Calculated properties

We ran harmonic transition-state theory on RPBE//rev-vdW-DF2 on *CH2C(O)CHCCH → *CH2CCHCCH + *O over Mo(110) and found that its log10 of the forward rate constant in s⁻¹ (200 °C) is 5.0, its log10 of the forward rate constant in s⁻¹ (300 °C) is 6.4, its log10 of the forward rate constant in s⁻¹ (400 °C) is 7.4 and its log10 of the backward rate constant in s⁻¹ (300 °C, per site at unit coverages) is -6.0.
When the decomposition of *CCHC to *CHC and *C on O-modified Ru(0001) (O adatom coverage 3.9 nm⁻²) (lateral cell area: 1.02 nm²) is calculated with harmonic transition-state theory on r²SCAN+rVV10//rev-vdW-DF2 (remark: the same calculation in rev-vdW-DF2 missed its lab check on clean surfaces' barriers; the barrier may be too high, as the path starts above the reactants' lowest state), the log10 of the forward rate constant in s⁻¹ (200 °C) is -1.0, the log10 of the forward rate constant in s⁻¹ (300 °C) is 1.6, the log10 of the forward rate constant in s⁻¹ (400 °C) is 3.4 and the log10 of the backward rate constant in s⁻¹ (300 °C, per site at unit coverages) is 4.2.